- tetragonal Hf₂Ba₃O₇ (space group I4/mmm, No. 139): r2SCAN meta-GGA splitting of the top two valence bands 0.00 eV
- CaGeSiO5 (space group C2/c): r2SCAN meta-GGA splitting of the top two valence bands 0.16 eV
- tetragonal ordered SrTe₀.₈S₀.₂ (space group I4/mmm, No. 139): r²SCAN+rVV10 splitting of the top two valence bands 0.00 eV
- Ba6TeS5 (space group C2/m): r²SCAN+rVV10 splitting of the top two valence bands 0.00 eV
- monoclinic ZrY₂Tl₂Se₆ (space group C2/m, No. 12): r²SCAN+rVV10 splitting of the top two valence bands 0.56 eV
- cubic dicalcium germanide: r2SCAN meta-GGA splitting of the top two valence bands 0.00 eV
- orthorhombic SbSCl (antimony sulfochloride) (space group Pnma, No. 62): r²SCAN+rVV10 splitting of the top two valence bands 0.39 eV
- K2LiAl3F12 (space group R-3m): r2SCAN meta-GGA splitting of the top two valence bands 0.00 eV